Calculated properties

[optB88-vdW] CaBi2ZrO6 (R-3): volume = 15.3 Å³/atom
[r2SCAN meta-GGA] Sr4SbTe2Cl (I4/mmm): volume = 36.4 Å³/atom